First-principles data

Formula & Symmetry & Case & Functional & Remark & Result \\
\hline
bare NiSi(010), in the setting Pnma, whose b is the shortest axis & - & C atom (bonded to H, C and N, and to Ni of the surface) of intact adsorbed pyrrole, coverage 0.89 per nm² & r2SCAN+rVV10 & the thin slab distorts; the surface is metastable, as it has a lower form & bond length C-H 1.08 Å; bond length C-C 1.38 Å; bond length C-N 1.48 Å; bond length C-Ni (to the surface) 2.05 Å; height above the adsorbate-free surface's top heavy atom 2.1 Å \\
GaF3(01-12) at its fivefold site & - & reaction Ga(NH2)3* → Ga vacancy + Ga(NH2)3(g) at a top Ga atom (originally bonded to 5 F), 2.01 nm² cell & rev-vdW-DF2//r2SCAN+rVV10 & not checked against measurements & desorption energy of the etch product 5.35 eV \\
amorphous gallium zinc oxide with an atomic Ga:Zn ratio of 1:5 & - & mean spectrum of 8 random O atoms, defect-free, quenched sample 2, 1 eV broadening, energy scale calibrated to ZnO's measured peak & r2SCAN with a full core hole & such values missed their lab check; a learned potential made the glass & onset of the O K-edge absorption (where the cross-section reaches 0.25 Mb) 532.11 eV; centroid of the O K-edge absorption (over 528 to 548 eV) 538.65 eV; peak energy of the O K-edge absorption (1st of 2 peaks) 535.1 eV; peak energy of the O K-edge absorption (2nd of 2 peaks) 537.1 eV \\
clean Ru(0001) & - & Al atom (bonded to N, and to 3 Ru of the surface) of intact adsorbed AlH3(NMe3), coverage 0.99 per nm² & PBEsol ΔSCF on r2SCAN+rVV10 geometries & its lab check passed, but had no case like this; its calibration, in a metal, may not carry over & core-level Al 2p3/2 binding energy (from the Fermi level, calibrated to one measured line) 73.17 eV \\
amorphous indium gallium oxide with an atomic In:Ga ratio of 2:1 & - & H on metal at an O vacancy holding one H (charge -1; with two electrons trapped on metals) & LAK on r2SCAN geometries & such values missed their lab check, which had only other elements; a learned potential made the glass; most sites may ionize in a larger cell; some sites aren't minima in HSE06; some sites include a lasting rearrangement of the glass; most sites are probably less stable than at charge +1 & size of the quadrupole coupling C_Q of ²H (mean over 23 sites) 0.067 MHz; size of the quadrupole coupling C_Q of ²H (lowest of 23 sites) 0.032 MHz; size of the quadrupole coupling C_Q of ²H (highest of 23 sites) 0.098 MHz; scatter (1σ) of the size of the quadrupole coupling C_Q of ²H (over 23 sites) 0.020 MHz; size of the quadrupole coupling C_Q of ²H (mean over the 8 sites where it's bonded to 2 In) 0.057 MHz; size of the quadrupole coupling C_Q of ²H (mean over the 11 sites where it's bonded to 1 In and 1 Ga) 0.079 MHz \\
reaction HfCpCl2* → HfCpCl* + Cl* on Hf/N-terminated HfN(100) & - & - & optB88-vdW//rev-vdW-DF2 & the same calculation in rev-vdW-DF2 missed its lab check & activation barrier from the adsorbed reactant 0.44 eV \\
non-crystalline SiO2 having 1.4 free OH groups per nm² of surface & - & one impact of a neutral 5 eV Cl atom, incident along the normal, aimed at a point 0.1 Å from the highest Si atom, on a line that passes 1.28 Å from O at the top and 1.96 Å from H 0.1 Å above the top, slab at 0 K & r2SCAN molecular dynamics & not checked against measurements; one trajectory, not a mean; a learned potential made the glass & exit angle of the reflected Cl (from the normal) 48 degrees; scattering angle of the reflected Cl (from its incident direction) 132 degrees \\
NH4⁺-assisted Ti–O cleavage by aqueous HF2⁻ in the Ti(OH)3-OTi(OH)3 model of TiO2 & - & 3 further explicit waters, etchant at 1 mol/L, its parts already together, a path on which the metal first binds the new group & ωB97M-V/C-PCM//B3LYP-D4 & this method missed its lab check; includes the metal's uptake of water; the metal may hold too few waters; forms with a further bridge, which can be much lower, were left out & Gibbs energy of the reactant complex relative to the separated reactants (25 °C) -3.5 kJ/mol; Gibbs energy of the first transition state relative to the separated reactants (Ti-F forms and H transfer, 25 °C) 0.0 kJ/mol; Gibbs energy of the first intermediate relative to the separated reactants (with the bond whole and a new group other than water on the metal, 25 °C) -40.5 kJ/mol; Gibbs energy of the second transition state relative to the separated reactants (Ti-F forms, 25 °C) -24.1 kJ/mol; Gibbs energy of the second intermediate relative to the separated reactants (with the bond whole and a new group other than water on the metal, 25 °C) -79.0 kJ/mol; Gibbs energy of the third transition state relative to the separated reactants (H transfer, 25 °C) -5.5 kJ/mol \\
Si2CN4 & Aea2, no. 41 & Zr replacing Si & DD-RSH-CAM & the carriers may be the host's own; a charge may not be stable & zero phonon line (hole capture at charge -1) 5.56 eV; relaxation energy (hole capture at charge -1) 0.96 eV; mean phonon energy (hole capture at charge -1) 99 meV; classical barrier to nonradiative capture (hole capture at charge -1) 5.53 eV; emission peak if radiative (hole capture at charge -1) 4.60 eV; emission width at 300 K (hole capture at charge -1) 0.74 eV \\
Cu & Fm-3m, no. 225 & (100) cleavage through a layer of interstitial He, 3.92 He per nm² or 1 per 4 primitive cells of the plane, neutral cell, cut between atomic planes 1.79 Å apart & DFT (r2SCAN) & - & rigid separation energy (at a rigid opening of 0.25 Å) 0.147 J/m²; rigid separation energy (at a rigid opening of 0.45 Å) 0.377 J/m²; rigid separation energy (at a rigid opening of 0.56 Å) 0.517 J/m²; rigid separation energy (at a rigid opening of 0.65 Å) 0.633 J/m²; rigid separation energy (at a rigid opening of 0.9 Å) 0.935 J/m²; rigid separation energy (at a rigid opening of 1.4 Å) 1.401 J/m² \\
amorphous In-Ga-Zn-O (In:Ga:Zn = 3:1:1) & - & O atom (bonded to 4 In; 2.93 Å from the defect) at an O vacancy (charge +2; the missing O was bonded to 2 In and 1 Ga; nearest metals Ga at 2.1 Å, In at 2.2 Å, In at 2.3 Å, In at 3.2 Å and Zn at 3.3 Å) & DFT (r2SCAN) & such values missed their lab check; a learned potential made the glass; includes a lasting rearrangement of the glass & quadrupole coupling C_Q of ¹⁷O 1.90 MHz; field-gradient asymmetry η 0.57 \\
bare Al(111) & - & Cl atom (bonded to Mo, and to Al of the surface; one of 4 alike) of intact adsorbed MoCl5, coverage 0.91 per nm² & RPBE ΔSCF on r2SCAN+rVV10 geometries & not checked against measurements; may be in another magnetic state & core-level Cl 2p3/2 binding-energy shift (relative to Cl bonded to H in gaseous HCl, after adding the adsorbate-free surface's work function) -5.37 eV \\
amorphous In-Ga-Zn-O (In:Ga:Zn = 1:4:1) & - & O atom (bonded to 1 In and 2 Ga; 2.71 Å from the defect) at an O vacancy (charge +2; the missing O was bonded to 1 In and 2 Ga; nearest metals Ga at 2.6 Å, In at 2.6 Å, Ga at 2.8 Å, Ga at 3.0 Å and Ga at 3.2 Å) & LAK on r2SCAN geometries & such values missed their lab check; a learned potential made the glass & quadrupole coupling C_Q of ¹⁷O 5.40 MHz \\
OH–Si(111) with one OH on every atop site & - & band of the O-H stretch of OH bonded to Si (8 modes per cell) at the reacting site before the step O-H* + HfCl4 → O-HfCl3* + HCl, 1.2 nm² cell & DFT (PBEsol) & an idealized termination & harmonic wavenumber (intensity-weighted mean) 3664 cm-1 \\
substitutional N on a threefold-coordinated Ge site with three Ge neighbors near the GeO2/Ge(001) interface & - & 1.5 Å into the Ge from interface 2 & hybrid DFT (HSE06) & one site in one model; this method missed its lab check & isotropic Ge-73 hyperfine coupling of the atom with the most spin (charge state -1) -207.0 MHz \\
near-interface Si vacancy, SiO2 on relaxed (001) Si0.5Ge0.5 & - & 4.9 Å into the Si0.5Ge0.5 from interface 2, at a site bonded to 2 Ge + 2 Si & TASK & one site in one model; one charge is only metastable; the defect moves or rebonds away from this site; a nearby site is lower; a lower state of another sort isn't counted; its rebonding leaves an atom further out short of a bond; the same calculation in HSE06 missed its lab check & transition level above valence band of Si0.5Ge0.5 (-1/-2) -0.31 eV \\